First-principles data

gadolinium vanadate (GdVO4) (I41/a) was studied in HSEsol, where its lowest zone-center optical phonon frequency (negative if imaginary) equals 116.7 1/cm.

Within MACE-MPA-0 (machine-learned potential), Co2 P2 Zr1 (P-3m1) (under uniaxial strain of +3% in the [11-20] direction, other dimensions fixed) is found to have a lowest zone-center optical phonon frequency (negative if imaginary) of 131.7 1/cm.

Within PET-OMat-S+D3(BJ) (machine-learned potential), GaCl2I (C2/m) is found to have a lowest zone-center optical phonon frequency (negative if imaginary) of 33.53 1/cm.

Within PET-MAD-S 1.6 (machine-learned potential), alpha-PbO2 (Pbcn) is found to have a lowest zone-center optical phonon frequency (negative if imaginary) of 84.15 1/cm.

GaAl2B2P5 (R3m) (on the lattice of GaAl2B2As5) was studied in DFT-PBEsol, where its lowest zone-center optical phonon frequency (negative if imaginary) equals 74.40 1/cm.

Within MACE-MPA-0 (machine-learned potential), Ir2 Mg2 Y1 (I4/mmm) (in the Mg2YFe2 lattice) is found to have a lowest zone-center optical phonon frequency (negative if imaginary) of 60.11 1/cm.

Al4 Co3 Ru1 (P4/mmm) was studied in MACE-MPA-0 (machine-learned potential), where its lowest zone-center optical phonon frequency (negative if imaginary) equals 109.4 1/cm.

Cu2 Ni1 (I4/mmm) (in the NiAu2 lattice) was studied in PET-OMat-S (machine-learned potential), where its lowest zone-center optical phonon frequency (negative if imaginary) equals 75.50 1/cm.